Calculated properties

gas-phase dissociative ionization e⁻ + Co(MeCp)(CO)2 → Co(CO)2 + MeCp⁺ + 2 e⁻ by ωB97M-V//ωB97X-D3(BJ) (remark: not checked against measurements; a ground state's spin is unsure) => thermochemical threshold energy at 0 K 11.31 eV
surface reaction CHCHCCH2O* + O* ⟶ CHCHCCHO* + OH* on the Ru(10-15) slab by harmonic transition-state theory on optB88-vdW//rev-vdW-DF2 (remark: the same calculation in rev-vdW-DF2 missed its lab check on barriers) => log10 of the forward rate constant in s⁻¹ (200 °C, per site at unit coverages) -3.1, log10 of the forward rate constant in s⁻¹ (300 °C, per site at unit coverages) -0.2, log10 of the forward rate constant in s⁻¹ (400 °C, per site at unit coverages) 1.9, log10 of the backward rate constant in s⁻¹ (300 °C, per site at unit coverages) -0.7
monoclinic InGaZnO4 (space group P2/m, No. 10), vacancy–vacancy complex (Vac_O–Vac_O), row-ordered Ga/Zn, charge state +2, at the O site coordinated by 1 Zn (1.98 Å) and 3 In (2.15–2.17 Å) by DFT (r2SCAN) (remark: the vacancy's electrons may be shared out unevenly) => Bader charge of Zn (mean over 2 atoms 3.4 Å from the defect's centre) 1.27 e, Bader charge of O (mean over 2 atoms 3.7 Å from the defect's centre) -1.30 e, Bader charge of O (mean over 2 atoms 4.3 Å from the defect's centre) -1.30 e, Bader charge of O (mean over 2 atoms 5.4 Å from the defect's centre) -1.30 e
amorphous indium gallium zinc oxide with an atomic ratio of In:Ga:Zn = 1:4:1, O atom (neighbours Ga at 1.83 Å (which has 4 O), Ga at 1.89 Å (4 O), Ga at 1.92 Å (4 O); 2.22 Å from the defect) at an O vacancy (charge +2; the missing O was bonded to 3 Ga; nearest metals Ga at 2.0 Å, Ga at 2.1 Å, Ga at 2.2 Å, Ga at 2.9 Å and Ga at 3.5 Å) by DFT (r2SCAN) (remark: such values missed their lab check; a learned potential made the glass; includes a lasting rearrangement of the glass) => quadrupole coupling C_Q of ¹⁷O 6.68 MHz, field-gradient asymmetry η 0.23
alpha-Al2O3 (space group R-3c, No. 167), arsenic dopant on an aluminum site (As_Al), charge +1, spin 1/2, about C3 symmetry, nucleus: Al with 6 O at 1.82 to 1.99 Å, 2.86 Å from the atom with the most spin, mean of 3 alike by hybrid DFT (HSE06) (remark: this charge is never the stable one; the isotropic part lacks core polarization) => principal ²⁷Al hyperfine value (smallest in size) -4.09 MHz, principal ²⁷Al hyperfine value (middle in size) -5.19 MHz, principal ²⁷Al hyperfine value (largest in size) -5.47 MHz
beta-Si3N4 (space group P6_3/m, No. 176), aluminum–vacancy complex (Al_Si–Vac_N), charge -1, spin 1/2, on the N site with 3 Si at a mean 1.73 Å, about Cs symmetry, nucleus: Si with 3 N at 1.75 to 1.76 Å, 3.02 Å from the atom with the most spin by r2SCAN on HSE06 geometries (remark: the isotropic part lacks core polarization) => isotropic ²⁹Si hyperfine coupling a -579 MHz, axial ²⁹Si hyperfine coupling b (A∥ = a + 2b) -30.8 MHz
SiO2/Si0.25Ge0.75(001) with the substrate at its relaxed lattice constant, model's 2 Si atoms bonded to two O, one Ge and one Si in the Si0.25Ge0.75 in a stack by PBEsol on HSE06 geometries (remark: atoms' shifts narrowly missed their lab check; one small model of the interface; the alloy is an ordered stand-in; the frozen core made Si's shifts 12% too large in test molecules) => mean initial-state Si 2p binding-energy shift (relative to the mean line inside the Si0.25Ge0.75) 0.77 eV, lowest initial-state Si 2p binding-energy shift (relative to the mean line inside the Si0.25Ge0.75) 0.49 eV, highest initial-state Si 2p binding-energy shift (relative to the mean line inside the Si0.25Ge0.75) 1.04 eV
oxygen vacancy near the a-SiO2/a-InGaZnO4 interface, 5.9 Å into the amorphous SiO2 from interface 2, total charge 0, reaction: Si-Si + HF → Si-F + H-Si by r2SCAN+rVV10 (remark: one path at one site in one model; may include a change elsewhere in the stack; not checked against measurements) => reverse barrier 2.08 eV
isolated Ga⁰–Sb⁰ atom pair, lowest electronic state found, classical scattering, repulsive part of the potential, vs. center-of-mass energy by scalar-relativistic LDA (remark: not checked against measurements) => momentum-transfer cross section (at 100 eV) 4.41 Å², momentum-transfer cross section (at 300 eV) 2.87 Å², momentum-transfer cross section (at 1000 eV) 1.61 Å², momentum-transfer cross section (at 3000 eV) 0.846 Å²
amorphous SiO2 functionalized with 4.1 Si-CH3 groups per square nanometer, reaction Ru(tmm)(CO)3 → RuC7H6O3(CH3)* (in which the surface's Si-C bond parts, with what it took from the surface in brackets; Ru(tmm)(CO)3 = tricarbonyl(trimethylenemethane)ruthenium), 1.45 nm² surface unit cell by ωB97M-V//r2SCAN+rVV10 (remark: r2SCAN+rVV10 missed its lab check on barriers; may include the release of crowding strain; one patch of a glass that a learned potential made; the saddle may be that of another motion; the slab may have a lower form) => activation barrier (from the adsorbed state) 3.86 eV, transition-state energy (relative to the separated reactants) 3.28 eV
gas-phase reaction Sc(NEtMe)3 → ScH(NEtMe)2 + MeN=CHMe by CCSD(T)//PBE0-D3(BJ) (remark: not checked against measurements) => reaction enthalpy at 298 K 189.5 kJ/mol
a free-standing (-101) film of 8 cation layers cut from monoclinic (P21/c) Hf0.5Zr0.5O2, Hf and Zr in alternate planes, with 1 HCl taken up on each face per 35 Å² cell by r2SCAN+rVV10 (remark: not checked against measurements; sensitive to the arrangement of H; the k-mesh can miss a band edge) => ionisation energy (mean of both faces) 8.00 eV, electron affinity (mean of both faces) 3.73 eV, calculated band gap (counting any surface states) 4.28 eV
hydroxyl-covered monoclinic HfO2(-111) with OH densities of 2.3 nm⁻² (terminal) and 2.3 nm⁻² (bridging), surface Hf atom (bonded to 6 O, and to Br of the adsorbate; 1.9 Å below the adsorbate-free surface's top heavy atom) beside intact adsorbed HBr, adsorbed at a surface density of 0.76 × 10¹⁴ per cm² by r2SCAN ΔSCF on r2SCAN+rVV10 geometries (remark: its lab check passed, but had no case like this; its calibration, in a metal, may not carry over; at best metastable, as a reacted form is lower; less sure for a transition metal in a compound) => core-level Hf 4f7/2 binding energy (from the vacuum level of the adsorbate-free surface, calibrated to one measured line) 21.53 eV
reaction MoCl* + H* → Mo* + HCl* on Mo/Si-terminated tetragonal MoSi2(110) by harmonic transition-state theory on RPBE//rev-vdW-DF2 => log10 of the backward rate constant in s⁻¹ (300 °C, per site at unit coverages) 11.9
surface-fluorinated monoclinic ZrO2(-111) (F coverage: 18.0 atoms/nm²), ligand transfer F* + BCl3 → Cl* + BFCl2, which hands Cl to a top Zr atom (originally bonded to 5 F and 3 O), surface unit cell of 1.33 nm² by ωB97M-V//r2SCAN+rVV10 (remark: r2SCAN+rVV10 missed its lab check on barriers; a higher saddle may lie on the way; the starting site has a lower form; the surface is metastable, as it has a lower form) => activation barrier (from the adsorbed state) 0.40 eV, transition-state energy (relative to the separated reactants) -0.09 eV, reverse barrier (from an intermediate) 0.17 eV
CH3CH2CHC(ads) → CH3CHCHC(ads) + H(ads) on the Mo(110) surface by rev-vdW-DF2 => C-H distance in the transition state (breaking bond) 1.54 Å, magnitude of the transition state's imaginary frequency (rigid slab) 893 cm-1, net Bader charge on the adsorbate in the transition state -1.21 e, zero-point correction to the forward barrier -0.13 eV